* Co4Ni in Immm, -1.6% biaxial strain in the (100) plane: BEEF-vdW volume 11 Å³ per atom
* LaBiSc2O6 in Pmn21: DFT (r2SCAN) calculated band gap 3.6 eV
* triclinic Li2SnI4 in P-1, P-1 ordering: DFT (PBEsol) energy relative to the C2/m order -4.027 meV/atom
* orthorhombic MnBAsO in Pmc21, at a pressure of 12 GPa: HSE12 calculated band gap 0.0 eV
* orthorhombic CoNiCu3 in Imm2, at a pressure of 5 GPa: SevenNet-0 (machine-learned potential) volume 11 Å³ per atom
* orthorhombic YMn2B6 in Immm: DFT (PBEsol) reflectance at 589 nm 53.79 %, refractive index at 589 nm 2.574, extinction coefficient at 589 nm 3.083, refractive index at 193 nm 1.959, extinction coefficient at 193 nm 2.044
* monoclinic C2ZnN2Se2 in P21/c: r2SCAN+D3(BJ) mean distance from the Zn site to its 4 nearest neighbours 2.283 Å
* hexagonal Ni6ZnIn in P-6m2: PET-OMat-S (machine-learned potential) lowest optical phonon at the zone centre (negative if imaginary) 92.35 cm⁻¹
* monoclinic ordered TaTe1.25S0.75 in Cm: rVV10 formation energy -0.6 eV per atom
* monoclinic C10H10Br4N2Zn in P21/c: r2SCAN+D3(BJ) calculated smallest direct gap 2.009 eV
* WAu7 in Fm-3m: mBEEF volume 17 Å³ per atom
* AsCl5 in P21/c, on the lattice of SbCl5: HSE06+D3 electron effective mass 1.44 electron masses